Task: estimate the result of a mean-field microkinetic model on r2SCAN+rVV10//rev-vdW-DF2 (worse than guessing on published processes) for Cu thermal ALD process [CuCl]3/B2H6 on Cu(111) (doses: 10 Pa for 2 s then 100 Pa for 10 s, with 5 s purges) (remark: this model missed its lab check; growth may be false or begin too cold, as the functionals may put it too far downhill; self-limited growth, with solid B favoured).
Answer: net number of Cu atoms deposited per unit area per cycle at 200 °C 0.29 atoms/nm², net number of Cu atoms deposited per unit area per cycle at 300 °C 5.2 atoms/nm² and net number of Cu atoms deposited per unit area per cycle at 400 °C 8.4 atoms/nm²